* monoclinic ZrO2, Y–Nb defect pair (YZr–NbZr), charge -1, spin 1/2, about C1 symmetry, nucleus: Zr with 7 O at 2.05 to 2.28 Å, 3.42 Å from the atom with the most spin: DD-PBE0 on HSE06 geometries (remark: hardly checked against measurements for such a metal; the isotropic part is numerically unsure by about 3 MHz; the isotropic part lacks core polarization) isotropic ⁹¹Zr hyperfine coupling a -11.2 MHz